Calculated properties

- AgAu in Pmma: N12 DOS within ~0.2 eV of EF 0.248 states/eV per atom, ⟨vF⟩ 12.24 10⁵ m/s